Simulation summary

NdMn<sub>2</sub>O<sub>5</sub> (Pbam, no. 55) was studied in r²SCAN+U, where its rms displacement at 298 K (Nd, a) equals 0.062 Å, its rms displacement at 298 K (Nd, b) equals 0.055 Å, its rms displacement at 298 K (Nd, c) equals 0.064 Å, its rms displacement at 298 K (Mn, a) equals 0.065 Å, its rms displacement at 298 K (Mn, b) equals 0.055 Å and its rms displacement at 298 K (Mn, c) equals 0.053 Å.
Within r2SCAN, Ga<sub>3</sub>O<sub>3</sub>(AsO<sub>4</sub>) (R3m, no. 160) is found to have a rms displacement at 298 K (Ga, c) of 0.066 Å, a rms displacement at 298 K (Ga, perpendicular to c) of 0.070 Å, a rms displacement at 298 K (As, c) of 0.055 Å, a rms displacement at 298 K (As, perpendicular to c) of 0.075 Å, a rms displacement at 298 K (O, c) of 0.090 Å and a rms displacement at 298 K (O, perpendicular to c) of 0.102 Å.